Formula & Space group & Case & Method & Remark & Result \\
\hline
rhombohedral Cd2SeTe & R3m & substitutional antimony impurity at the tellurium site (Sb_Te), substitution level 1/7 & rSCAN & doubtful: it includes the strain energy of another functional's geometry & energy of substitution 1.75 eV \\
(10-10)-oriented trigonal CuNiTe2 surface & P-3m1 & 14.3 Å thick film & PBE & - & specific surface energy 0.40 J m-2 \\